DFT results

- the aqueous cleavage of the Si-O bond of Si(OH)F2-OH by HF2⁻ with NH4⁺, 3 further explicit waters, etchant at 1 mol/L, its parts already together, associative path: r2SCAN-D4/SMD//B3LYP-D4 (remark: this method missed its lab check; the change with temperature is unreliable) log10 of the Eyring rate per bond in s⁻¹ (80 °C, 1 mol/L of preassociated etchant) 7.7
- the aqueous cleavage of the Si-H bond of Si(SiH3)3-H (a cluster model of silicon) by HF, 6 further explicit waters, etchant at 1 mol/L, associative path: r2SCAN-D4/SMD//B3LYP-D4 (remark: this method missed its lab check; the change with temperature is unreliable) log10 of the Eyring rate per bond in s⁻¹ (80 °C, 1 mol/L of etchant) -1.0
- the aqueous cleavage of the Si-O bond of Si(OSiH3)3-OSiH3 (a cluster model of SiO2) by F⁻ with NH4⁺, 3 further explicit waters, etchant at 1 mol/L, its parts already together, associative path: r2SCAN-D4/SMD//B3LYP-D4 (remark: this method missed its lab check; the change with temperature is unreliable) log10 of the Eyring rate per bond in s⁻¹ (80 °C, 1 mol/L of preassociated etchant) -0.1
- the aqueous oxidation of the Si-Si bond of Si(OH)3-SiH2CH3 (a cluster model of carbon-doped silicon) by HO2⁻, 3 further explicit waters, etchant at 1 mol/L, multistep oxidation: LC-ωPBE-D3(BJ)/SMD//B3LYP-D4 (remark: this method missed its lab check; the change with temperature is unreliable) log10 of the Eyring rate per bond in s⁻¹ (80 °C, 1 mol/L of etchant) 3.4
- aqueous cleavage of the Ge-Si bond of Ge(OH)-Si at a corner of a ten-atom cage cut from silicon and capped with H, as on a (111) face, with Si elsewhere (a cluster model of SiGe) by OH⁻, 3 extra explicit H2O, [etchant] = 1 M, associative pathway: LC-ωPBE-D3(BJ)/SMD//B3LYP-D4 (remark: this method missed its lab check; the change with temperature is unreliable; ωB97M-V's barriers for Ge and SiGe are far above those from measured etch rates) log10 of the Eyring rate per bond in s⁻¹ (80 °C, 1 mol/L of etchant) -5.3
- W-O bond breaking by HF(aq) in WO₃ modeled as a WO₂(OH)-OWO₂OH cluster, 2 additional explicit H₂O, etchant at 1 mol L⁻¹, path starting with binding of the new group at the metal center: PBE0-D3(BJ)/SMD//B3LYP-D4 (remark: this method missed its lab check; the change with temperature is unreliable; a lower path may exist; rough, as its top isn't a saddle; the metal has fewer neighbors than in many solids, so may react far more easily than its film; the metal may hold too few waters; ωB97M-V's barriers on metals are below measured ones; forms with a further bridge, which can be much lower, were left out) log10 of the Eyring rate per bond in s⁻¹ (80 °C, 1 mol/L of etchant) 5.5
- Ge–O bond cleavage in Ge(OH)₃-OH by F⁻ in aqueous solution, 3 extra explicit H2O, [etchant] = 1 M, associative pathway: ωB97M-V/C-PCM//B3LYP-D4 (remark: this method missed its lab check; the change with temperature is unreliable) log10 of the Eyring rate per bond in s⁻¹ (80 °C, 1 mol/L of etchant) 3.2
- aqueous-phase oxidation of SiH(OH)₂-SiH₃ (a model cluster for silicon) by ClO⁻ at the Si-Si bond, 3 extra explicit H2O, [etchant] = 1 M, multistep oxidation pathway: r2SCAN-D4/SMD//B3LYP-D4 (remark: this method missed its lab check; the change with temperature is unreliable; only the oxidant's O transfer was searched, and its Cl transfer may be much faster) log10 of the Eyring rate per bond in s⁻¹ (80 °C, 1 mol/L of etchant) 6.8
- Si–C bond breaking by HF molecules in aqueous solution for SiF₃–CH₂Cl, a cluster model of an unexposed or plasma-treated low-k dielectric film, 3 extra explicit H2O, [etchant] = 1 M, associative pathway: ωB97M-V/C-PCM//B3LYP-D4 (remark: this method missed its lab check; the change with temperature is unreliable) log10 of the Eyring rate per bond in s⁻¹ (80 °C, 1 mol/L of etchant) -9.1
- the aqueous cleavage of the Si-Ge bond of SiH2(GeH3)-GeH3 (a cluster model of SiGe) by F⁻, 2 further explicit waters, etchant at 1 mol/L, associative path: LC-ωPBE-D3(BJ)/SMD//B3LYP-D4 (remark: this method missed its lab check; the change with temperature is unreliable; ωB97M-V's barriers for Ge and SiGe are far above those from measured etch rates) log10 of the Eyring rate per bond in s⁻¹ (80 °C, 1 mol/L of etchant) -0.5
- the aqueous cleavage of the Ge-Si bond of Ge(SiH3)3-SiH3 (a cluster model of SiGe) by NH2O⁻, 3 further explicit waters, etchant at 1 mol/L, direct path with no adduct: r2SCAN-D4/SMD//B3LYP-D4 (remark: this method missed its lab check; the change with temperature is unreliable; rough, as its top isn't a saddle; ωB97M-V's barriers for Ge and SiGe are far above those from measured etch rates) log10 of the Eyring rate per bond in s⁻¹ (80 °C, 1 mol/L of etchant) -10.7
- aqueous oxidation of the SiH-Si back bond at a corner site of an H-capped Si10 cluster modelling silicon (111), by H₂O₂ with HCl, 3 more explicit waters, c(etchant) = 1 mol/L, etchant preassembled, oxidation in one step: PBE0-D3(BJ)/SMD//B3LYP-D4 (remark: this method missed its lab check; the change with temperature is unreliable) log10 of the Eyring rate per bond in s⁻¹ (80 °C, 1 mol/L of preassociated etchant) -7.7
- aqueous-phase reaction of Si(OH)₃-OH with water that breaks the Si–O bond, 1 extra explicit H2O, pure water, associative mechanism: PBE0-D3(BJ)/SMD//B3LYP-D4 (remark: this method missed its lab check; the change with temperature is unreliable) log10 of the Eyring rate per bond in s⁻¹ (80 °C, in pure water) -3.5, log10 of the Eyring rate per bond in s⁻¹ (160 °C, in pure water) -2.0
- Si(SiH₃)₃–Cl + HF reaction in water (Si–Cl cleavage, cluster model of Si following a halogen etch), no extra explicit H2O, [etchant] = 1 M, direct route, no adduct: PBE0-D3(BJ)/SMD//B3LYP-D4 (remark: this method missed its lab check; the change with temperature is unreliable) log10 of the Eyring rate per bond in s⁻¹ (80 °C, 1 mol/L of etchant) -11.1
- aqueous cleavage of the Si-O bond of Si(CH3)2-O in the ring Si(CH3)2O(SiH2O)3 (a cluster model of a low-k organosilicate) by HF with H3O⁺, 3 extra explicit H2O, [preassociated etchant] = 1 M, direct route, no adduct: r2SCAN-D4/SMD//B3LYP-D4 (remark: this method missed its lab check; the change with temperature is unreliable) log10 of the Eyring rate per bond in s⁻¹ (80 °C, 1 mol/L of preassociated etchant) -1.8
- aqueous cleavage of the Si-Ge bond of Si(OH)-Ge at a corner of a ten-atom cage cut from silicon and capped with H, as on a (111) face, with Si elsewhere (a cluster model of SiGe) by OH⁻, 3 additional explicit water molecules, 1 M etchant, direct pathway without adduct formation: ωB97M-V/C-PCM//B3LYP-D4 (remark: this method missed its lab check; the change with temperature is unreliable; ωB97M-V's barriers for Ge and SiGe are far above those from measured etch rates) log10 of the Eyring rate per bond in s⁻¹ (80 °C, 1 mol/L of etchant) 4.4
- the aqueous cleavage of the Si-C bond of SiF3-CH2OH (a cluster model of a low-k film, as made or after a plasma) by HF, 3 further explicit waters, etchant at 1 mol/L, associative path: LC-ωPBE-D3(BJ)/SMD//B3LYP-D4 (remark: this method missed its lab check; the change with temperature is unreliable) log10 of the Eyring rate per bond in s⁻¹ (80 °C, 1 mol/L of etchant) -6.6
- the aqueous oxidation of the Si-Si bond of SiH(SiH3)F-SiH3 (a cluster model of silicon) by HO2⁻, 3 further explicit waters, etchant at 1 mol/L, multistep oxidation: PBE0-D3(BJ)/SMD//B3LYP-D4 (remark: this method missed its lab check; the change with temperature is unreliable; another of the molecules may react from a side branch more easily) log10 of the Eyring rate per bond in s⁻¹ (80 °C, 1 mol/L of etchant) 7.8
- Y-O bond breaking by HF(aq) in Y₂O₃ modeled as an Y(OH)F(H₂O)-OY(OH)₂(H₂O) cluster, 3 additional explicit H₂O, etchant at 1 mol L⁻¹, path starting with binding of the new group at the metal center: ωB97M-V/C-PCM//B3LYP-D4 (remark: this method missed its lab check; the change with temperature is unreliable; the metal has fewer neighbors than in many solids, so may react far more easily than its film; the metal may hold too few waters; ωB97M-V's barriers on metals are below measured ones; forms with a further bridge, which can be much lower, were left out) log10 of the Eyring rate per bond in s⁻¹ (80 °C, 1 mol/L of etchant) 5.5
- the aqueous cleavage of the Si-O bond of Si(OSiH3)F2-OSiH3 (a cluster model of SiO2) by water, no further explicit waters, etchant at 1 mol/L, direct path with no adduct: PBE0-D3(BJ)/SMD//B3LYP-D4 (remark: this method missed its lab check; the change with temperature is unreliable) log10 of the Eyring rate per bond in s⁻¹ (80 °C, in pure water) -6.3, log10 of the Eyring rate per bond in s⁻¹ (160 °C, in pure water) -3.7
- aqueous-phase oxidation of Si(SiH₃)F₂-SiH₃ (a model cluster for silicon) by HO₂⁻ at the Si-Si bond, 6 extra explicit H2O, [etchant] = 1 M, multistep oxidation pathway: LC-ωPBE-D3(BJ)/SMD//B3LYP-D4 (remark: this method missed its lab check; the change with temperature is unreliable; another of the molecules may react from a side branch more easily) log10 of the Eyring rate per bond in s⁻¹ (80 °C, 1 mol/L of etchant) 5.8
- Cd-S bond breaking by HBr(aq) in CdS modeled as a Cd(OH)(H₂O)₂-SH cluster, microsolvated by 3 additional H2O, c(preassociated etchant) = 1 mol/L, entering ligand first adds to the metal center: LC-ωPBE-D3(BJ)/SMD//B3LYP-D4 (remark: this method missed its lab check; the change with temperature is unreliable; the metal has fewer neighbors than in many solids, so may react far more easily than its film; the metal may hold too few waters; ωB97M-V's barriers on metals are below measured ones) log10 of the Eyring rate per bond in s⁻¹ (80 °C, 1 mol/L of preassociated etchant) 4.5
- Si-Ge bond cleavage of Si(OSiH₃)₂(GeH₃)-GeH₃ by F⁻ in water (cluster model of SiGe beneath its native oxide), 3 extra explicit H2O, [etchant] = 1 M, associative pathway: ωB97M-V/SMD//B3LYP-D4 (remark: this method missed its lab check; the change with temperature is unreliable; ωB97M-V's barriers for Ge and SiGe are far above those from measured etch rates) log10 of the Eyring rate per bond in s⁻¹ (80 °C, 1 mol/L of etchant) 5.5
- aqueous Ge-Si scission with OH⁻ as the etching species (Ge(OH)F₂-SiH₃ cluster for SiGe), 3 extra explicit H2O, [etchant] = 1 M, associative pathway: PBE0-D3(BJ)/SMD//B3LYP-D4 (remark: this method missed its lab check; the change with temperature is unreliable; ωB97M-V's barriers for Ge and SiGe are far above those from measured etch rates) log10 of the Eyring rate per bond in s⁻¹ (80 °C, 1 mol/L of etchant) -7.9